crystal  space group  functional  result
Ba$_{3}$PtS$_{2}$  Immm  r2SCAN+rVV10  electron occupation of the 5p subshell per barium atom 6.0; centroid of the occupied Ba 5p PDOS (E$_{VBM}$ = 0) -11.75 eV; electron occupation of the 5d subshell per platinum atom 9.7; centroid of the occupied Pt 5d PDOS (E$_{VBM}$ = 0) -0.65 eV; electron occupation of the 3p subshell per sulfur atom 5.4; centroid of the occupied S 3p PDOS (E$_{VBM}$ = 0) -1.00 eV
CuAu$_{2}$GeSe$_{4}$  I$\bar{4}$  r²SCAN  electron occupation of the 4p subshell per germanium atom 2.2; electron occupation of the 4p subshell per selenium atom 4.5; E$_{F}$-referenced center of mass of the occupied Se 4p partial DOS -3.64 eV
ErMo$_{2}$SbO$_{9}$  C2/c  r²SCAN  electron occupation of the 5d subshell per erbium atom 1.1; centroid of the occupied Er 5d PDOS (E$_{VBM}$ = 0) -3.49 eV; electron occupation of the 4d subshell per molybdenum atom 3.4; centroid of the occupied Mo 4d PDOS (E$_{VBM}$ = 0) -4.29 eV; electron occupation of the 5s subshell per antimony atom 1.5; centroid of the occupied Sb 5s PDOS (E$_{VBM}$ = 0) -5.59 eV
Ba$_{3}$Fe$_{2}$ScO$_{9}$  P$\bar{3}$m1  r2SCAN+U  electron occupation of the 2p subshell per oxygen atom 5.1; E$_{F}$-referenced center of mass of the occupied O 2p partial DOS -1.94 eV
Co$_{2}$Ni$_{9}$Pd  P4/mmm  r²SCAN  electron occupation of the 3d subshell per cobalt atom 7.7; E$_{F}$-referenced center of mass of the occupied Co 3d partial DOS -3.21 eV; electron occupation of the 3d subshell per nickel atom 8.8; E$_{F}$-referenced center of mass of the occupied Ni 3d partial DOS -2.39 eV; electron occupation of the 4d subshell per palladium atom 9.3; E$_{F}$-referenced center of mass of the occupied Pd 4d partial DOS -3.71 eV
Ti2VTe6  C2/m  r2SCAN+rVV10  electron occupation of the 3d subshell per titanium atom 2.8; E$_{F}$-referenced center of mass of the occupied Ti 3d partial DOS -2.20 eV; electron occupation of the 3d subshell per vanadium atom 3.9; E$_{F}$-referenced center of mass of the occupied V 3d partial DOS -1.61 eV; electron occupation of the 5s subshell per tellurium atom 1.8; E$_{F}$-referenced center of mass of the occupied Te 5s partial DOS -11.05 eV
Ba3LaB24  P4/mmm  r²SCAN  electron occupation of the 5p subshell per barium atom 5.9; E$_{F}$-referenced center of mass of the occupied Ba 5p partial DOS -12.80 eV; electron occupation of the 5d subshell per lanthanum atom 1.6; E$_{F}$-referenced center of mass of the occupied La 5d partial DOS -4.51 eV; electron occupation of the 4f subshell per lanthanum atom 0.2; E$_{F}$-referenced center of mass of the occupied La 4f partial DOS -2.89 eV
VNi$_{2}$Ir$_{8}$  C2/m  r²SCAN  electron occupation of the 3d subshell per vanadium atom 3.8; E$_{F}$-referenced center of mass of the occupied V 3d partial DOS -2.62 eV; electron occupation of the 3d subshell per nickel atom 8.8; E$_{F}$-referenced center of mass of the occupied Ni 3d partial DOS -1.91 eV; electron occupation of the 5d subshell per iridium atom 7.9; E$_{F}$-referenced center of mass of the occupied Ir 5d partial DOS -3.82 eV
SrFe$_{4}$Ge$_{6}$  I$\bar{4}$2m  r²SCAN  electron occupation of the 3d subshell per iron atom 6.9; E$_{F}$-referenced center of mass of the occupied Fe 3d partial DOS -2.30 eV; electron occupation of the 4s subshell per germanium atom 1.5; E$_{F}$-referenced center of mass of the occupied Ge 4s partial DOS -8.65 eV; electron occupation of the 4p subshell per germanium atom 2.8; E$_{F}$-referenced center of mass of the occupied Ge 4p partial DOS -3.34 eV
Ba$_{4}$Pt$_{3}$Ge  Pmm2  r²SCAN  electron occupation of the 4p subshell per germanium atom 3.7; E$_{F}$-referenced center of mass of the occupied Ge 4p partial DOS -1.92 eV
ScFeNiGe$_{2}$  I$\bar{4}$m2  r²SCAN  electron occupation of the 3d subshell per scandium atom 1.9; E$_{F}$-referenced center of mass of the occupied Sc 3d partial DOS -2.13 eV; electron occupation of the 3d subshell per iron atom 6.8; E$_{F}$-referenced center of mass of the occupied Fe 3d partial DOS -2.73 eV; electron occupation of the 3d subshell per nickel atom 8.9; E$_{F}$-referenced center of mass of the occupied Ni 3d partial DOS -2.13 eV
Au$_{3}$Ge$_{2}$  P$\bar{1}$  r²SCAN  electron occupation of the 5d subshell per gold atom 9.6; E$_{F}$-referenced center of mass of the occupied Au 5d partial DOS -4.81 eV; electron occupation of the 4s subshell per germanium atom 1.7; E$_{F}$-referenced center of mass of the occupied Ge 4s partial DOS -8.44 eV; electron occupation of the 4p subshell per germanium atom 2.8; E$_{F}$-referenced center of mass of the occupied Ge 4p partial DOS -4.04 eV
La$_{2}$Cu$_{3}$InSn$_{4}$  P$\bar{4}$m2  r²SCAN  electron occupation of the 5d subshell per lanthanum atom 2.2; E$_{F}$-referenced center of mass of the occupied La 5d partial DOS -2.65 eV; electron occupation of the 4f subshell per lanthanum atom 0.2; E$_{F}$-referenced center of mass of the occupied La 4f partial DOS -1.65 eV; electron occupation of the 3d subshell per copper atom 9.7; E$_{F}$-referenced center of mass of the occupied Cu 3d partial DOS -3.51 eV
CeAg2Si2  I4/mmm  r²SCAN  electron occupation of the 5d subshell per cerium atom 2.3; E$_{F}$-referenced center of mass of the occupied Ce 5d partial DOS -2.77 eV; electron occupation of the 4f subshell per cerium atom 1.1; E$_{F}$-referenced center of mass of the occupied Ce 4f partial DOS -0.56 eV; electron occupation of the 4d subshell per silver atom 9.7; E$_{F}$-referenced center of mass of the occupied Ag 4d partial DOS -5.64 eV
Pt$_{5}$B$_{2}$  C2/c  r²SCAN  electron occupation of the 5d subshell per platinum atom 8.9; E$_{F}$-referenced center of mass of the occupied Pt 5d partial DOS -3.66 eV; electron occupation of the 2p subshell per boron atom 2.5; E$_{F}$-referenced center of mass of the occupied B 2p partial DOS -5.64 eV
Dy$_{6}$Ni$_{2}$Sn  Immm  r²SCAN  electron occupation of the 5d subshell per dysprosium atom 2.1; E$_{F}$-referenced center of mass of the occupied Dy 5d partial DOS -1.68 eV; electron occupation of the 3d subshell per nickel atom 8.8; E$_{F}$-referenced center of mass of the occupied Ni 3d partial DOS -2.14 eV; electron occupation of the 5s subshell per tin atom 1.4; E$_{F}$-referenced center of mass of the occupied Sn 5s partial DOS -7.81 eV
Ca$_{3}$Au$_{2}$  R$\bar{3}$  r²SCAN  electron occupation of the 5d subshell per gold atom 9.9; E$_{F}$-referenced center of mass of the occupied Au 5d partial DOS -4.88 eV
Na4FeAl3O8  P1  r2SCAN+U  electron occupation of the 3d subshell per iron atom 5.7; centroid of the occupied Fe 3d PDOS (E$_{VBM}$ = 0) -4.71 eV; electron occupation of the 3p subshell per aluminum atom 0.7; centroid of the occupied Al 3p PDOS (E$_{VBM}$ = 0) -3.00 eV; electron occupation of the 2p subshell per oxygen atom 5.3; centroid of the occupied O 2p PDOS (E$_{VBM}$ = 0) -2.00 eV
KAgMnBr4  P21/m  r2SCAN+U+rVV10  electron occupation of the 3p subshell per potassium atom 6.0; centroid of the occupied K 3p PDOS (E$_{VBM}$ = 0) -12.80 eV; electron occupation of the 4d subshell per silver atom 9.9; centroid of the occupied Ag 4d PDOS (E$_{VBM}$ = 0) -2.11 eV; electron occupation of the 3d subshell per manganese atom 5.2; centroid of the occupied Mn 3d PDOS (E$_{VBM}$ = 0) -3.29 eV
Ba$_{2}$FeNbO$_{6}$ (barium iron niobate)  P$\bar{3}$m1  r2SCAN+U  electron occupation of the 2p subshell per oxygen atom 5.1; centroid of the occupied O 2p PDOS (E$_{VBM}$ = 0) -2.18 eV
C20H12Cl4N2  P21/c  r2SCAN+rVV10  electron occupation of the 2p subshell per carbon atom 2.7; centroid of the occupied C 2p PDOS (E$_{VBM}$ = 0) -5.36 eV; electron occupation of the 1s subshell per hydrogen atom 0.7; centroid of the occupied H 1s PDOS (E$_{VBM}$ = 0) -6.31 eV; electron occupation of the 2p subshell per nitrogen atom 3.4; centroid of the occupied N 2p PDOS (E$_{VBM}$ = 0) -3.77 eV
Tl$_{6}$ReCl$_{12}$  R$\bar{3}$  r2SCAN+rVV10  electron occupation of the 6s subshell per thallium atom 1.8; E$_{F}$-referenced center of mass of the occupied Tl 6s partial DOS -3.43 eV; electron occupation of the 6p subshell per thallium atom 0.9; electron occupation of the 5d subshell per rhenium atom 4.9; E$_{F}$-referenced center of mass of the occupied Re 5d partial DOS -3.80 eV; electron occupation of the 3p subshell per chlorine atom 5.3
CaMnF$_{4}$  P4/nbm  r2SCAN+U  electron occupation of the 3d subshell per manganese atom 5.1; centroid of the occupied Mn 3d PDOS (E$_{VBM}$ = 0) -1.22 eV; electron occupation of the 2p subshell per fluorine atom 5.8; centroid of the occupied F 2p PDOS (E$_{VBM}$ = 0) -3.50 eV
AgI$_{4}$  P1  r2SCAN+rVV10  electron occupation of the 4d subshell per silver atom 9.9; centroid of the occupied Ag 4d PDOS (E$_{VBM}$ = 0) -3.02 eV; electron occupation of the 5p subshell per iodine atom 5.1; centroid of the occupied I 5p PDOS (E$_{VBM}$ = 0) -2.20 eV
Sc$_{2}$ZnGa$_{2}$  C2/m  r²SCAN  electron occupation of the 3d subshell per scandium atom 1.8; E$_{F}$-referenced center of mass of the occupied Sc 3d partial DOS -1.54 eV; electron occupation of the 3d subshell per zinc atom 9.9; E$_{F}$-referenced center of mass of the occupied Zn 3d partial DOS -7.62 eV; electron occupation of the 4s subshell per gallium atom 1.2; E$_{F}$-referenced center of mass of the occupied Ga 4s partial DOS -6.70 eV
BaMnRhO$_{6}$  P312  r²SCAN  electron occupation of the 2p subshell per oxygen atom 4.9; centroid of the occupied O 2p PDOS (E$_{VBM}$ = 0) -2.99 eV
La$_{2}$GeTaN$_{5}$  Cmc2$_{1}$  r²SCAN  electron occupation of the 5d subshell per lanthanum atom 1.3; centroid of the occupied La 5d PDOS (E$_{VBM}$ = 0) -2.43 eV; electron occupation of the 4f subshell per lanthanum atom 0.2; centroid of the occupied La 4f PDOS (E$_{VBM}$ = 0) -1.54 eV; electron occupation of the 4s subshell per germanium atom 0.9; centroid of the occupied Ge 4s PDOS (E$_{VBM}$ = 0) -9.40 eV
CoRhTe4  P2/m  r2SCAN+rVV10  electron occupation of the 5p subshell per tellurium atom 4.1; E$_{F}$-referenced center of mass of the occupied Te 5p partial DOS -3.32 eV
Mg$_{2}$HfRh$_{3}$  P4/mmm  r²SCAN  electron occupation of the 5d subshell per hafnium atom 2.9; E$_{F}$-referenced center of mass of the occupied Hf 5d partial DOS -3.16 eV; electron occupation of the 4d subshell per rhodium atom 8.6; E$_{F}$-referenced center of mass of the occupied Rh 4d partial DOS -2.40 eV
Sn$_{4}$SeS$_{5}$  C2/m  r2SCAN+rVV10  electron occupation of the 5s subshell per tin atom 1.5; E$_{F}$-referenced center of mass of the occupied Sn 5s partial DOS -6.98 eV; electron occupation of the 5p subshell per tin atom 1.9; electron occupation of the 4p subshell per selenium atom 4.5; E$_{F}$-referenced center of mass of the occupied Se 4p partial DOS -3.69 eV; electron occupation of the 3p subshell per sulfur atom 4.6
V$_{2}$CrSi  P4$_{2}$/mmc  r²SCAN  electron occupation of the 3d subshell per vanadium atom 4.0; E$_{F}$-referenced center of mass of the occupied V 3d partial DOS -1.69 eV; electron occupation of the 3d subshell per chromium atom 5.2; E$_{F}$-referenced center of mass of the occupied Cr 3d partial DOS -1.89 eV; electron occupation of the 3p subshell per silicon atom 3.1; E$_{F}$-referenced center of mass of the occupied Si 3p partial DOS -3.70 eV
LiGdP$_{4}$O$_{12}$ (lithium gadolinium tetraphosphate)  C2/c  r²SCAN  electron occupation of the 2p subshell per oxygen atom 5.0; centroid of the occupied O 2p PDOS (E$_{VBM}$ = 0) -2.54 eV